Simulation summary

alpha-Al₂O₃ (#167), arsenic incorporated on the oxygen sublattice (As_O), spin state with total moment 1 μB for defect charge +2 and 0 μB for defect charge +1
functional: HISS
remark: one charge is never the lowest (negative U); such values missed their lab check
PL band width W(0 K) for electron capture by the +2 state: 0.72 eV
FWHM at 0 K of the luminescence from hole capture by a centre of charge +1: 0.66 eV

a-Ga-Zn-O (cation ratio Ga:Zn = 1:2), O atom (bonded to 1 Ga and 2 Zn; 3.94 Å from the defect) at interstitial H (charge -1; as a hydroxyl; nearest metals Zn at 2.4 Å, Zn at 2.4 Å, Zn at 2.7 Å, Zn at 2.9 Å and Ga at 3.3 Å)
functional: r2SCAN meta-GGA
remark: such values missed their lab check; a learned potential made the glass; metals trap two of the electrons, and in HSE06 such forms are almost never as stable as charge +1; includes a lasting rearrangement of the glass
¹⁷O C_Q: 5.24 MHz
EFG asymmetry parameter η: 0.57

amorphous mixed oxide of indium, gallium and zinc in the atomic proportions 2:3:1, O atom (bonded to 3 Ga; 3.69 Å from the defect) at interstitial H (charge +1; as a hydroxyl; nearest metals Ga at 2.3 Å, Ga at 2.5 Å, Ga at 2.5 Å, Ga at 2.9 Å and Zn at 3.0 Å)
functional: HSE06 on r²SCAN geometries
remark: such values missed their lab check; a learned potential made the glass; includes a lasting rearrangement of the glass
¹⁷O C_Q: 5.66 MHz

gaseous Pt(CO)2(thf), name: dicarbonyl(tetrahydrofuran)platinum
functional: G0W0@ωB97X-D3(BJ)//ωB97X-D3(BJ)
remark: not checked against measurements
BE of occupied level 13 (levels counted from the highest, degeneracies grouped): 15.6 eV
BE of occupied level 14 (levels counted from the highest, degeneracies grouped): 16.1 eV
BE of occupied level 15 (levels counted from the highest, degeneracies grouped): 16.6 eV
BE of occupied level 16 (levels counted from the highest, degeneracies grouped): 17.1 eV
BE of occupied level 17 (levels counted from the highest, degeneracies grouped): 17.6 eV
BE of occupied level 18 (levels counted from the highest, degeneracies grouped): 18.6 eV

second transition state in the aqueous cleavage of the Si-O bond of Si(SiH3)3-OH (a cluster model of silicon) by OH⁻, 3 further explicit waters, etchant at 1 mol/L, associative path; at this point: Si-O breaks
functional: ωB97M-V/SMD//B3LYP-D4
Wiberg bond order (WBO) of the silicon–oxygen bond to the leaving group: 0.13
intrinsic atomic orbital (IAO) charge on the Si center: 0.59 e
partial charge on the leaving oxygen from intrinsic atomic orbital analysis: -0.91 e

diamond-cubic Ge (Fd-3m), Bi on Ge's site next to C on Ge's site, at the measured lattice, charge -1, atom: C with 3 Ge at 1.98 to 2.00 Å, part of the defect
functional: r2SCAN meta-GGA
QTAIM atomic charge of C in the ground state: -1.24 e

HfSiO₄ (#141), titanium-vacancy pair (Ti_Hf–Va_O), charge +1, spin 1/2, about Cs symmetry, nucleus: Ti with 7 O at 2.02 to 2.50 Å, part of the defect and with the most spin
functional: HSE06 hybrid DFT
remark: transition-metal guests' couplings missed their lab check; much of the isotropic part may be the PAW potential's error; the orbital term is left out, and may be large
smallest-magnitude principal value of the ⁴⁷Ti hyperfine tensor: 18.1 MHz
principal value of A(⁴⁷Ti) with the second-largest magnitude: 41.2 MHz
largest-magnitude principal value of the ⁴⁷Ti hyperfine tensor: 80.2 MHz
core-polarization contribution to the ⁴⁷Ti isotropic hyperfine coupling: 62.0 MHz

IrAl (Pm-3m), Ni migration by the vacancy mechanism, on Ir's site, paired with a vacancy of Ir
functional: PBEsol on r²SCAN geometries
remark: not checked against measurements; an upper bound; activation energies built on it missed their lab check
3D migration barrier: 4.38 eV
highest saddle-point energy for solute jumps, relative to the most stable solute–vacancy pair: 2.45 eV

vapor-phase ligand redistribution TaBr₅ + Al(N(CH₃)₂)3 → Ta(N(CH₃)₂)Br₄ + Al(N(CH₃)₂)2Br
functional: ωB97X-D3(BJ)
ΔS_rxn at 298 K and 1 bar: 31.8 J/(mol K)
change in zero-point energy on reaction: 1.7 kJ mol⁻¹

B-Nb2O5 (C2/c), interstitial Ar
functional: HSE06 hybrid DFT
remark: a lower state may be missing; the carriers may be the host's own; a charge may not be stable; a further charge may be stable; this method missed its lab check
q_min (lowest stable charge state): 0.00 e

BN, recoiling B atom, hexagonal BN structure, bonded to 3 N, 192-atom cell at 0 K, at r2SCAN+rVV10's lattice, kicked along [0.37 -1 0.63 0.62], 58° from pointing at a bonded neighbour, on a line that passes 0.6 Å from the N atom 4.1 Å ahead, one trajectory after a recoil of 39.1 eV
functional: r²SCAN molecular dynamics
distance between the recoiling atom and its original site 2.13 fs into the recoil: 0.55 Å
distance between the recoiling atom and its original site 2.99 fs into the recoil: 0.77 Å
distance between the recoiling atom and its original site 4.8 fs into the recoil: 1.19 Å
distance between the recoiling atom and its original site 6.71 fs into the recoil: 1.62 Å
distance between the recoiling atom and its original site 10.36 fs into the recoil: 2.37 Å
distance between the recoiling atom and its original site 14.99 fs into the recoil: 3.20 Å

reaction SiFN(CH₃)₂* → N(CH₃)₂* + SiF* on Si/Ti-terminated C54-TiSi₂(131) (axes a < b < c)
functional: r²SCAN+rVV10//rev-vdW-DF2
remark: not checked against measurements
reaction energy with each species adsorbed separately: 0.47 eV